First-principles data

We ran DFT-LDA on tetragonal CrSi2 in I4/mmm and found that its total magnetic moment per atom is 0.0 μ_B/atom.
We ran r2SCAN meta-GGA on Cu29Be3Ge4 in C2/m and found that its total magnetic moment per atom is 0.0 μ_B/atom.
We ran r2SCAN+U on O3-NaCoO2 in R-3m and found that its total magnetic moment per atom is 0.0 μ_B/atom.
When cubic MgZn3Se4 in P-43m is calculated with r2SCANh, the total magnetic moment per atom is 0.0 μ_B/atom.
We ran r2SCAN+U on ferberite (FeWO4) in P2/c and found that its total magnetic moment per atom is 0.0 μ_B/atom.
We ran r2SCAN meta-GGA on Ba2Cu4ScO3 in I4/mmm and found that its total magnetic moment per atom is 0.0 μ_B/atom.
We ran r2SCAN+rVV10 on MnBeZn4In12Sn6Sb24 in P1 and found that its total magnetic moment per atom is 0.0 μ_B/atom.
When monoclinic CdZnP4 in P21/c is calculated with r2SCAN meta-GGA, the total magnetic moment per atom is 0.0 μ_B/atom.
When monoclinic CsNa3In4Te8 in Cc is calculated with r2SCAN+rVV10, the total magnetic moment per atom is 0.0 μ_B/atom.
When Ti3MoN4 in I-43m is calculated with r2SCAN meta-GGA, the total magnetic moment per atom is 0.0 μ_B/atom.
We ran r2SCAN meta-GGA on pyrochlore Sm2Zr2O7 (remark: 4f moments left out) and found that its total magnetic moment per atom is 0.0 μ_B/atom.
When CsThCo4Ge2P2 in P4/mmm is calculated with r2SCAN meta-GGA (remark: the magnetic order is undecided), the total magnetic moment per atom is 0.5 μ_B/atom.